| Compound | System | Functional | Remark | (+2/0) charge transition level above the VBM of amorphous InGaZnO4 [eV] |
|---|---|---|---|---|
| missing O atom near the interface of amorphous SiO2 with amorphous InGaZnO4, atomistic model 2 | 1.7 Å from interface 1 in a-SiO2, coordinated by 2 Si | TASK | one site in one model; includes a wider rearrangement of the stack; not converged with the cell's size; the same calculation in HSE06 missed its lab check | 1.30 |
| defect complex of an oxygen vacancy and an added sulfur atom near the a-Al2O3/a-InGaZnO4 heterointerface | 0.2 Å into the a-InGaZnO4 from interface 1 | HSE06 | one site in one model; the glass itself may hold the carrier; this method missed its lab check | 2.18 |